According to r2SCAN+rVV10, a C atom (in a molecule with no bond to the surface; bonded to 2 H and 2 C; one of 2 alike) of intact adsorbed trimethyl(pyrrolidino)silane on α-cristobalite SiO2(101) with 4.9 single silanols per nm² (coverage 0.61 per nm²) has a bonded C–H distance of 1.09 angstrom, a lower end of the C–C bond-length range of 1.52 angstrom, an upper end of the C–C bond-length range of 1.53 angstrom and a z coordinate relative to the highest non-hydrogen atom of the slab without adsorbate of 2.7 angstrom. According to r2SCAN+rVV10, a C atom (bonded to H and 2 C, and to Mo of the surface) of intact adsorbed acetylacetone (enol) on bare Mo(110) (coverage 0.89 per nm²) has a bonded C–H distance of 1.08 angstrom, a lower end of the C–C bond-length range of 1.43 angstrom, an upper end of the C–C bond-length range of 1.46 angstrom, a C–Mo(surf) bond length of 2.22 angstrom and a z coordinate relative to the highest non-hydrogen atom of the slab without adsorbate of 2.3 angstrom. At the r2SCAN+rVV10 level, a C atom (in C2H2; bonded to H and C, and to Si of the surface; one of 2 alike) of reacted C2H2 (inserted into a surface Si-Si bond) on H-terminated Si(100)-(2×1) (one H per dimer atom) (surface concentration Γ = 0.85 nm⁻²) (remark: other products may be lower) shows a bonded C–H distance of 1.09 angstrom, a r(C-C) of 1.34 angstrom, a C–Si(surf) bond length of 1.87 angstrom and a z coordinate relative to the highest non-hydrogen atom of the slab without adsorbate of 1.5 angstrom. According to r2SCAN+rVV10, a C atom (in CH3Ga; bonded to 3 H and Ga) of reacted GaMe3 (split into CH3Ga (on Ru) and 2 × CH3 (on Ru)) on bare Ru(0001) slab (surface concentration Γ = 0.99 nm⁻²) (remark: other products may be lower) has a bonded C–H distance of 1.09 angstrom, a bonded C–Ga distance of 1.95 angstrom and a z coordinate relative to the highest non-hydrogen atom of the slab without adsorbate of 4.0 angstrom. At the r2SCAN+rVV10 level, a C atom (in C12H30HfN3; bonded to 3 H and C; one of 6 alike) of the adsorbed product of the step O-H* + Hf(NEt2)4 → O-Hf(NEt2)3* + HNEt2 on hydroxylated monoclinic HfO2(-111) surface (2.3 terminal OH/nm², 2.3 bridging OH/nm²) (surface concentration Γ = 0.76 nm⁻²) (remark: the product may have lower forms) shows a bonded C–H distance of 1.09 angstrom, a r(C-C) of 1.52 angstrom and a z coordinate relative to the highest non-hydrogen atom of the slab without adsorbate of 2.4 angstrom. At the r2SCAN+rVV10 level, a C atom (in C2H5; bonded to 2 H and C, and to Si of the surface) of reacted AlEt3 (split into C4H10Al (on Ge) and C2H5 (on Si)) on bare Si0.5Ge0.5(100), with buckled dimers (p(2×2)) (coverage 0.82 per nm²) (remark: one random arrangement of the alloy; other products may be lower) shows a bonded C–H distance of 1.10 angstrom, a r(C-C) of 1.53 angstrom, a C–Si(surf) bond length of 1.89 angstrom and a z coordinate relative to the highest non-hydrogen atom of the slab without adsorbate of 1.4 angstrom. At the r2SCAN+rVV10 level, a C atom (bonded to H and 2 C, and to Ir of the surface; C-C 1.49 to 1.54 Å, C-surface Ir 2.10 Å) of intact adsorbed pyrrole on Ir(111)-(2×2)-O (θ = 1/4, fcc sites) (surface concentration Γ = 0.98 nm⁻²) (remark: a bond of the surface opens) shows a bonded C–H distance of 1.09 angstrom and a z coordinate relative to the highest non-hydrogen atom of the slab without adsorbate of 0.8 angstrom. According to r2SCAN+rVV10, a C atom (bonded to 3 H and S) of intact adsorbed MeSH on Al2O3 (amorphous, 7.2 surface OH per nm²) (surface concentration Γ = 0.90 nm⁻²) (remark: one small patch, and a learned potential made the glass; the surface is metastable, as it has a lower form) has a bonded C–H distance of 1.09 angstrom, a bonded C–S distance of 1.82 angstrom and a z coordinate relative to the highest non-hydrogen atom of the slab without adsorbate of 0.7 angstrom.